First-principles data

- an isolated pair of neutral Y and Lu atoms, lowest electronic state found, classical scattering by the repulsive part of the potential, Lu striking Y at rest, by laboratory energy: scalar-relativistic r2SCAN (remark: not checked against measurements) nuclear stopping cross section at 297 eV 657 eV Å², nuclear stopping cross section at 890 eV 1270 eV Å², nuclear stopping cross section at 2968 eV 2410 eV Å², nuclear stopping cross section at 8904 eV 4020 eV Å²
- an isolated pair of neutral Cr and Hg atoms, lowest electronic state found, classical scattering by the repulsive part of the potential, Hg striking Cr at rest, by laboratory energy: scalar-relativistic r2SCAN (remark: not checked against measurements) nuclear stopping cross section at 486 eV 742 eV Å², nuclear stopping cross section at 1457 eV 1370 eV Å², nuclear stopping cross section at 4858 eV 2550 eV Å², nuclear stopping cross section at 14573 eV 4180 eV Å²
- isolated system of one neutral molybdenum atom and one neutral indium atom, lowest state found, repulsive part of V(R), classical collision of moving Mo with stationary In, lab-frame projectile energy: scalar-relativistic r2SCAN (remark: not checked against measurements) nuclear stopping cross section at 184 eV 480 eV Å², nuclear stopping cross section at 551 eV 897 eV Å², nuclear stopping cross section at 1836 eV 1680 eV Å², nuclear stopping cross section at 5507 eV 2750 eV Å²
- isolated system of one neutral lutetium atom and one neutral bismuth atom, lowest state found, repulsive part of V(R), classical collision of moving Bi with stationary Lu, lab-frame projectile energy: scalar-relativistic r2SCAN (remark: not checked against measurements) nuclear stopping cross section at 219 eV 655 eV Å², nuclear stopping cross section at 658 eV 1270 eV Å², nuclear stopping cross section at 2194 eV 2470 eV Å², nuclear stopping cross section at 6583 eV 4320 eV Å²